In-Ga-Zn oxide (amorphous, 3:2:1 metal atomic ratio), 12 Zn atoms, pristine, quenched model 7 / r²SCAN (remark: not checked against measurements; a learned potential made the glass) / mean initial-state Zn 1s binding-energy shift (of the 10 bonded to 4 O, relative to the mean of all) 0.10 eV